Calculated properties

gas-phase dissociative ionization e⁻ + SiH3(iPr-amd) → SiH2(iPr-amd)⁺ + H + 2 e⁻, iPr-amd: N,N'-diisopropylacetamidinato; ωB97M-V//ωB97X-D3(BJ) (remark: not checked against measurements); reaction threshold energy from thermochemistry at 0 K: 7.89 eV
electron-induced dipolar dissociation of gaseous SF2Br into Br⁻ and SF2⁺; PBE0-D3(BJ)//ωB97X-D3(BJ) (remark: not checked against measurements); reaction threshold energy from thermochemistry at 0 K: 7.44 eV
gas-phase DEA reaction BHF + e⁻ → BH + F⁻; PBE0-D3(BJ)//ωB97X-D3(BJ) (remark: not checked against measurements); reaction threshold energy from thermochemistry at 0 K: 3.34 eV
the gas-phase dissociative electron attachment e⁻ + tBuSH → tBu + SH⁻, parent molecule: tert-butanethiol; CCSD(T)//ωB97X-D3(BJ) (remark: not checked against measurements); reaction threshold energy from thermochemistry at 0 K: 0.83 eV